Computed values

IrSi4Ti3 (space group Pm, monoclinic), uniaxial strain ∥ [001]: -3% by GGA-PBEsol → electronic DOS in a window of about ±0.2 eV centered on the Fermi energy 0.544 states/eV per atom, total energy per atom referenced to zero strain 5.387 meV atom⁻¹, uniaxial stress (+ tensile, − compressive) -4.102 GPa
CdMnSe2 (space group Cm, monoclinic), uniaxial strain ∥ [001]: +0.75% by GGA-PBEsol (remark: doubtful) → reciprocal of the direction-averaged inverse hole effective mass 0.657 m_e
α-molybdenum diboride (space group P6/mmm, hexagonal) by r²SCAN → E_form -0.27 eV per atom; vs expt.: formation enthalpy -96.2 kJ/mol (hexagonal, 298 K)
AlGaSSe (space group P3m1, trigonal) by HSE06@PBE → computed energy band gap 1.91 eV
NbS2Se2W (space group P3m1, trigonal) by DFT-LDA → electronic DOS in a window of about ±0.2 eV centered on the Fermi energy 0.469 states/eV per atom
Sr2HfGeO6 (space group Fm-3m), on the lattice of Sr2HfSnO6 by r²SCAN → effective mass of electrons 0.36 m_e
CCrNW (space group P3m1, trigonal) by r²SCAN (remark: doubtful: it includes the strain energy of another functional's geometry) → E_form -0.25 eV per atom
delta-tantalum(III) nitride by GGA-PBE → electronic DOS in a window of about ±0.4 eV centered on the Fermi energy 0.411 states/eV per atom